- bare Ru(0001), (tert-butyl)(dimethylamino)dimethylsilane adsorbed, 1.01 nm² cell: RPBE//r²SCAN+rVV10 (remark: not checked against measurements) adsorption energy for molecular (undissociated) adsorption, negative if favourable 0.96 eV
- melt-quenched amorphous InGaZnO4 (quench rate 270 K/ps), Ga atom (bonded to 4 O; 2.78 Å from the defect) at an O vacancy (charge 0; the missing O was bonded to 3 In and 1 Ga; nearest metals In at 1.5 Å, In at 2.1 Å, In at 2.4 Å, Ga at 2.8 Å and In at 3.7 Å): DFT (r2SCAN) (remark: such values missed their lab check; a learned potential made the glass) C_Q(⁷¹Ga) 25.6 MHz, electric field gradient asymmetry parameter 0.72
- gaseous TaH3: PBE0-D3(BJ) (remark: spin-orbit coupling is treated only roughly) dipole moment μ 0.13 D, highest occupied molecular orbital (HOMO) energy -5.62 eV, computed ε_LUMO − ε_HOMO 2.86 eV, ZPVE 41.8 kJ/mol, standard molar entropy at 298 K 252 J/(mol K), harmonic vibrational frequency of the most intense IR band 1813 1/cm
- gaseous ReOCl, name: chlorooxorhenium: ωB97X-D3(BJ) mode 1 harmonic frequency (3 modes sorted low to high) 154 1/cm, mode 2 harmonic frequency (3 modes sorted low to high) 418 1/cm, mode 3 harmonic frequency (3 modes sorted low to high) 1094 1/cm
- model structure 3 for the SiO2-on-Si(001) system, O atom (bonded to 1 H at 1.05 Å and 2 Si at 1.72 Å; bonded to the added H; 4.2 Å into the amorphous SiO2 from the interface) at interstitial H (charge +1; 4.8 Å into the amorphous SiO2 from the interface) in a stack: r²SCAN ΔSCF on HSE06 geometries (remark: atoms' shifts narrowly missed their lab check; one small model of the interface) O 1s chemical shift relative to the same atom in the absence of the defect 3.13 eV
- amorphous In-Ga-Zn oxide (In:Ga:Zn = 5:1:3), O atom (bonded to 2 In and 2 Zn at 2.03 to 2.37 Å), defect-free, quenched sample 1: HSE06 on r²SCAN geometries (remark: such values missed their lab check; a learned potential made the glass; the sign means little, as η is near 1) ¹⁷O QCC (C_Q) 2.95 MHz
- H-covered 2×2 GaN(0001) with adsorbed N adatoms, reaction H* + H* → H2(g) (recombinative desorption) at an adatom and the nearest rest atom (N-H and Ga-H), periodic surface cell, 1.05 nm²: r²SCAN+rVV10 R(H-H) in the transition-state geometry, new bond 0.89 Å, d(N–H) at the TS (bond cleaved) 1.63 Å, d(Ga–H) at the TS (bond cleaved) 2.21 Å, lower bound on the imaginary vibrational wavenumber of the transition state 577 1/cm
- otherwise H-covered Si(001)-2×1, band of the Si-Cl stretch of Cl bonded to Si (one mode per cell) at the reacting site after the step SiH2Cl2(g) → SiH2Cl* + Cl* (at neighbouring atoms of two dimers in one row (bare Ge and bare Ge)), 2.4 nm² cell: rev-vdW-DF2 (remark: not checked against measurements; the product may have lower forms) infrared intensity I_⊥ (per cell, field perpendicular to the surface plane) 19 km/mol
- La2Al2I in P63/mmc, r2SCAN-relaxed structure: PBEsol + Boltzmann transport with a constant mean free path (remark: the same calculation in r2SCAN missed its lab check; without dispersion, so weakly bound layers or chains may lie too far apart; the mean Hall coefficient's sign depends on the scattering that is assumed; so anisotropic that a polycrystal's value can lie far from the mean) ordinary low-field Hall coefficient R_H for B ∥ a at 295 K (negative for electrons) 1.85 ×10⁻¹⁰ m³/C, low-field ordinary R_H (295 K, H ∥ c) -3.10 ×10⁻¹⁰ m³/C, orientation-averaged normal Hall coefficient at 295 K (low field, negative for n-type conduction) 0.204 ×10⁻¹⁰ m³/C
- homogeneous gas reaction in which MoO2Cl2 and Zn(C2H5)2 swap ligands to yield MoO2(C2H5)Cl and Zn(C2H5)Cl: PW6B95-D3(BJ)//ωB97X-D3(BJ) (remark: not checked against measurements) enthalpy of the singlet transition state relative to the separated reactants at 298 K -4.4 kJ/mol
- (100) surface of β-ZrF4 with one ZrF4 unit added, reaction Zr(hfac)4* → Zr(hfac)4(g) at the added Zr atom (originally bonded to 6 F), 1.54 nm^2 surface supercell: HSE06-D3(BJ)//r²SCAN+rVV10 (remark: not checked against measurements; a state may be metastable; crowded by its periodic images) ΔE_des of the etch product 1.36 eV
- CH3 adsorbed on Rh(111) precovered with 1.3 acac per nm², 1.57 nm² cell, acac: acetylacetonate: rev-vdW-DF2 (remark: this method missed its lab check on clean surfaces) ΔE_ads (negative for stable adsorption) -2.07 eV
- PbNbS2 in P63/mmc, r2SCAN-relaxed structure: r²SCAN + SOC + Boltzmann transport with a constant mean free path (remark: the same calculation in r2SCAN missed its lab check; so anisotropic that a polycrystal's value can lie far from the mean) apparent charge-carrier density from the modulus of the mean Hall constant at 295 K 0.789 ×10²² cm⁻³, 295 K Hall mobility per nm of MFP 3.60 cm²/(V s)
- isolated system of one neutral aluminum atom and one neutral cobalt atom, lowest unrestricted SCF solution located: scalar-relativistic LDA (remark: unlike r2SCAN's) N↑ − N↓ at 1.4 Å separation 0.00
- Zr(NMe2)4 adsorbed on bare C54-TiSi2(001), molecular adsorbate, areal density 0.64 nm⁻²: r²SCAN+rVV10 (remark: the thin slab distorts; the surface is metastable, as it has a lower form; a bond of the surface opens) shortest adsorbate–surface Zr–Si distance 2.69 Å, shortest adsorbate–surface N–Ti distance 2.18 Å, maximum change in Zr–N bond length upon adsorption 0.221 Å, maximum change in C–N bond length upon adsorption 0.037 Å, maximum change in C–H bond length upon adsorption -0.013 Å
- Zr-doped t-HfO2 (P42/nmc) at 75% of cation sites, with dopants filling successive neighbouring cation planes perpendicular to the polar-phase c axis, variable-cell relaxation to zero stress, Zr24Hf8O64 supercell: r²SCAN+rVV10 effective coordination number of Zr 6.7, mean Zr bond length 2.157 Å, effective coordination number of Hf 6.5, mean Hf bond length 2.137 Å, effective coordination number of O 3.3, mean O bond length 2.152 Å